Computed values

The point defect K_{Ba} in As1 B1 Ba3 O3 (P6₃/mmc, no. 194) (site 4f at 1/3 2/3 0.6) was studied in r2SCAN with HSE06 band edges (remark: further charges may be stable), where its N_unpaired (q = 0) equals 1 and its N_unpaired (q = -1) equals 0.00.